Calculated properties

α-cristobalite SiO2 (100) (space group P41212), 10.2 Å slab | DFT-PBE | electron affinity 4.90 eV; vs measured: SiO2 (amorphous): electron affinity 0.9 eV (298 K)
akimotoite (MgSiO3) | HSE06@PBE | calculated band gap 8.39 eV; vs measured: MgSiO3 (enstatite, Pbca): band gap 8.8 eV (300 K, normal-incidence specular reflectance)
BN (space group P-6m2), freestanding sheet, 1-layer-thick film | r²SCAN+rVV10 | electron affinity 0.86 eV; vs measured: BN (cubic, F-43m): electron affinity -0.3 eV
Ta (110) (space group Im-3m), 4.6 Å slab | optB88-vdW | density of states within about 0.2 eV of the Fermi level 1.452 states/eV per atom
CrTaO4 (space group I41md), (110) surface, 4.7 Å film | DFT-PBEsol | ionization energy 5.76 eV
MgZnHfSnO6 (space group R3) | SevenNet-0 (machine-learned potential) | bulk modulus 161 GPa
ZnSnN2 (space group R3m), (11-20) surface, 10.2 Å film | DFT-PBEsol | ionization energy 4.92 eV
B1 ZrN, neutral vacant Zr site (Va_{Zr}), 32-atom supercell, Zr-rich conditions | DFT-PBE (remark: doubtful: it includes the strain energy of another functional's geometry) | formation energy 2.81 eV